[CCSD(T) (PySCF, basis: cc-pV(T+d)Z)] the insertion of SiHCl into FH2Si-NH2: activation barrier for insertion = -20.08 kJ mol⁻¹
[r2SCAN] Σ = 3 (112) boundary in molybdenum with one S_Mo at the site of large free volume and another at the site of small free volume: grain boundary segregation energy per defect = -1.48 eV, grain boundary energy = -3.22 J/m^2, excess volume = 2.32 Å
[LDA (SIESTA, on a learned potential's structure, basis: double-ζ polarised, mesh ang: 28, reach ang: 12, transmission mesh ang: 130)] Σ13(134) grain boundary in Mo with vacancies at both the loose site and the tight site: specific GB resistivity γ = 0.725 fΩ m²
[r2SCAN] As for Si in the film (site 2, with 2 Ti and 4 Si as neighbours) at a contact of amorphous Ti0.50Si0.50 on Si, sample 8: dopant-induced volume change ΔV = 7.65 Å3, residual energy (dopant removed) = 0.0099 eV, absolute residual volume change after dopant removal = 3.0 Å3
[BEEF-vdW (VASP)] oxygen chemisorbed on a one-atom-thick technetium overlayer on the (111) face of gold: oxygen adsorption energy (θ = 1/4 ML) = -4.06 eV
[HSE06] Se diffusion hop along the Ge–Si¹⁺–O path with Ge on the Si⁰ site in Si(110)/SiO2 interface model C (entry 45, d(Si–Si) = 2.39 Å, ∠Si–O–Si = 141°): E_f (relative to the atom in c-Si) = 0.1 eV
[kinetic Monte Carlo on the mean of r2SCAN and BEEF-vdW] oxygen on a monolayer of Pt on Ru(0001), after 10 L of O2 at 450 K: O_ads coverage = 0.00 ML
[r2SCAN] Σ13(134) molybdenum grain boundary containing a monovacancy at the compressed site, C substituted at the spacious site and one O atom in interstitial void 3: grain boundary segregation energy per defect = -1.21 eV, grain boundary energy = 1.58 J/m^2, excess volume = 1.55 Å, specific GB resistivity γ = 1.299 fΩ m²
[the mean of r2SCAN and BEEF-vdW] oxygen on a monolayer of Re on Ru(0001) at +2% strain: ΔE_ads(O, 1/2 → 1 ML) = -3.05 eV, layer inversion energy for the two outermost layers under adsorbed oxygen = 0.055 eV atom⁻¹
[BEEF-vdW (Quantum ESPRESSO, free layers: 2, k points: 12, layers: 4)] oxygen on a monolayer of Ru on Ir(111): ΔE_ads(O, 1/2 → 1 ML) = -1.65 eV
[kinetic Monte Carlo on the mean of r2SCAN and BEEF-vdW] oxygen on Ru(0001), after 2 L of O2 at 200 K: O_ads coverage = 0.43 ML
[r2SCAN (our DFT code, on a learned potential's structure, mesh ang: 32)] Cu Σ27(115) GB with O segregated to the large-volume substitutional site in the 3× supercell: grain boundary segregation energy per defect = -0.0700 eV
[r2SCAN (VASP, on a learned potential's structure, cutoff ev: 700)] P jump via Si3+–O–Si4+ in Si(110)–SiO2 interface model C (crossing site 5, ∠Si–O–Si = 132°): E_f (relative to the atom in c-Si) = 2.49 eV
[r2SCAN (VASP, relaxed)] Al-for-Ge substitution at site 4 in plane 1 of the a-Ti0.50(Si,Ge)0.50-on-Si0.5Ge0.5 contact (coordination 3 Ti + 2 Ge + 1 Si, sample 9): energy change on segregation from the bulk = -0.45 eV, change in electron barrier height (ΔΦB,n) = 0.171 eV, dopant-induced volume change ΔV = -1.19 Å3
[CCSD(T) at the basis limit] Ga(CH3) + H3C–GeH3 insertion reaction: activation barrier for insertion = 144.12 kJ mol⁻¹, product energy relative to separated reactants = -93.87 kJ mol⁻¹
[HSE06 (CP2K, on relaxed structures)] carbon moving from the NH-substituted O site past Si⁴⁺ to O at the interface between Si(001) and SiO2 (model A, Si–O–Si angles of 161° and 154° around site 30): energy difference for the hop (final minus initial) = 1.76 eV